Computed values

α-cristobalite SiO2(101) surface with 4.9 single silanol groups per nm², O atom (in C6H20HfN3O3Zr; bonded to H, Hf and Zr) of the adsorbed product of the step Hf-O-H* + Zr(NMe2)4 → Hf-O-Zr(NMe2)3* + HNMe2 (earlier: HfCl4 binds at O-H and loses Cl as HCl, then H2O replaces the grafted group's Cl with OH, releasing HCl (three times)), adsorption density 0.61 nm⁻²; PBEsol ΔSCF on r2SCAN+rVV10 geometries (remark: not checked against measurements; the product may have lower forms); core-level O 1s binding-energy shift (relative to O bonded to 2 H in gaseous H2O): -2.20 eV